{"compound": "a free-standing (111) film of 6 cation layers cut from polar orthorhombic (Pca21) Hf0.5Zr0.5O2", "system": "polar axis c, Hf and Zr in alternate planes, 1×2 cell, with 2 × (OH⁻ added on the positive face and H⁺ added on the negative face), doped with 2 La for Hf and 1 O vacancy per 91 Å² cell, dopants in the middle layers", "method": "r2SCAN+rVV10", "remark": "not checked against measurements", "⟨ECoN⟩ of La": 6.8, "mean distance from La to its bonded neighbours [Å]": 2.407, "average Bader charge on the lanthanum atoms [e]": 2.13, "nearest-neighbor La–La distance [Å]": 6.09, "d_min(La–V_O) [Å]": 1.84, "mean change in the vectors of bonds distant from the dopant sites [Å]": 0.03}
{"compound": "polar o-phase (Pca21) ZrO2 (100) film with 6 layers of metal ions and vacuum on both sides", "system": "polar axis c, 1×2 cell, bare, doped with 1 La for Zr and 1 F for O per 51 Å² cell, dopants in the middle layers", "method": "r2SCAN+rVV10", "remark": "not checked against measurements", "⟨ECoN⟩ of La": 7.4, "mean distance from La to its bonded neighbours [Å]": 2.388, "average Bader charge on the lanthanum atoms [e]": 2.17, "mean F–cation coordination number": 3, "mean distance from F to its bonded neighbours [Å]": 2.240, "average Bader charge on the fluorine atoms [e]": -0.81}